[rev-vdW-DF2] α-cristobalite SiO2(101) with 4.9 single silanols per nm², band of the O-H stretch of hydrogen-bonded OH bonded to Si (the lower in wavenumber of 2 such; one mode per cell) at the reacting site after the step Hf-O-H* + SiCl4 → Hf-O-SiCl3* + HCl (earlier: HfCl4 binds at O-H and loses Cl as HCl, then H2O replaces the grafted group's Cl with OH, releasing HCl (three times)), 1.6 nm² cell (remark: the product may have lower forms): mean internuclear distance r of the bonds taking part in the stretch = 0.991 Å
[r2SCAN+rVV10] clean 2×1-reconstructed Si(001) surface, band of the Si-H stretch of SiH2 bonded to C and Ge (2 modes per cell) at the reacting site after the step SiH3CH3(g) → SiH2CH3* + H* (at the two atoms of one dimer (bare Si and bare Ge)), 2.4 nm² per periodic cell (remark: the product may have lower forms): mean internuclear distance r of the bonds taking part in the stretch = 1.487 Å, interatomic force constant along the bond axis, from the Cartesian Hessian = 16.4 eV/Å²